{"formula": "In9Mg2Sr", "sg": "P4/mmm, No. 123", "case": "C_i^{0} defect, 24-atom host supercell, chemical potentials taken from the elemental phases", "xc": "LAK", "remark": "doubtful: it includes the strain energy of another functional's geometry", "defect formation enthalpy ΔH_f [eV]": 2.27}